| compound | case | theory | remark | result |
|---|---|---|---|---|
| Al(NMe2)3 adsorbed on TiN(111), with a full layer of NH in the places of the next N | coverage 1.08 per nm², intact | r2SCAN+rVV10 | an idealized termination | net Bader charge on the adsorbate 0.16 e; work function change on adsorption 1.04 eV |
| Ti(NEtMe)4 adsorbed on bare Cu(111) | coverage 0.67 per nm², intact | r2SCAN+rVV10 | - | net Bader charge on the adsorbate 0.07 e; work function change on adsorption -1.58 eV |
| AsH3-adsorbed hydroxylated anatase TiO2 (001) surface, 4.7 terminal OH groups/nm² | coverage 0.78 per nm², intact | r2SCAN+rVV10 | the real surface's reconstruction is left out | net Bader charge on the adsorbate 0.06 e; vacuum level shift on adsorption -0.18 eV |
| adsorbed HfCl2 on the silicon-terminated (210) surface of HfSi (indexed with b < c < a) | - | rev-vdW-DF2 | - | net Bader charge on the adsorbate -0.03 e; work function change on adsorption (one adsorbate per 1.07 nm²) -0.13 eV; highest harmonic wavenumber of the adsorbate 302 cm-1 |
| CH3CCHC(CH3)O adsorbed on Al-terminated theta-CuAl2(001) | - | rev-vdW-DF2 | - | net Bader charge on the adsorbate -2.24 e; work function change on adsorption (one adsorbate per 1.46 nm²) -0.28 eV; highest harmonic wavenumber of the adsorbate 3040 cm-1 |
| SO2(ads) on surface-fluorinated monoclinic-phase HfO2(-111) with 18.3 F per 100 Å² | coverage 0.76 per nm², intact | r2SCAN+rVV10 | the surface is metastable, as it has a lower form; a bond of the surface opens | net Bader charge on the adsorbate 0.05 e; vacuum level shift on adsorption -0.53 eV |
| Ru(cymene)(chd) adsorbed on Ru(10-15) precovered with 5.9 O per nm² | 1.69 nm² cell, chd: 1,3-cyclohexadiene, cymene: p-cymene | rev-vdW-DF2 | the layer rearranges into a higher form than its reference, and a lower one may exist; an adsorbed state may be short-lived; it may split as it lands; the search may have missed a lower arrangement of the layer | net Bader charge on the adsorbate -0.14 e; work function change on adsorption -1.36 eV; highest harmonic wavenumber of the adsorbate 3072 cm-1 |
| CHCHC(ads) on I-precovered Rh(111) with an I areal density of 3.0 × 10^14 cm⁻² | 1.01 nm² cell | rev-vdW-DF2 | - | net Bader charge on the adsorbate -0.50 e; work function change on adsorption -0.21 eV; highest harmonic wavenumber of the adsorbate 3009 cm-1 |
| atomic B adsorbed on Al-terminated Al3Ta(110) | - | rev-vdW-DF2 | - | net Bader charge on the adsorbate -2.13 e; work function change on adsorption (one adsorbate per 1.4 nm²) 0.13 eV; highest harmonic wavenumber of the adsorbate 492 cm-1 |
| CH2N adsorbed on CoAl(110) exposing both Al and Co atoms | - | rev-vdW-DF2 | - | net Bader charge on the adsorbate -1.03 e; work function change on adsorption (one adsorbate per 0.91 nm²) -0.28 eV; highest harmonic wavenumber of the adsorbate 3034 cm-1 |
| XeF2/α-cristobalite SiO2(101), single-silanol density 4.9 nm⁻² | coverage 0.61 per nm², intact | r2SCAN+rVV10 | at best metastable, as a reacted form is lower in r2SCAN+rVV10 | net Bader charge on the adsorbate 0.02 e; vacuum level shift on adsorption -0.27 eV |
| NH3 at the mono-Cl-terminated Si(111) surface, one Cl per topmost Si | coverage 0.87 per nm², intact | r2SCAN+rVV10 | - | net Bader charge on the adsorbate 0.01 e; vacuum level shift on adsorption 0.03 eV |